DFT results

r2SCAN's bands fitted to HSE06's (with spin-orbit coupling) gives Th2Se5 in Pbcn a band gap of the bands used, in HSE06 with spin-orbit coupling of 1.30 eV.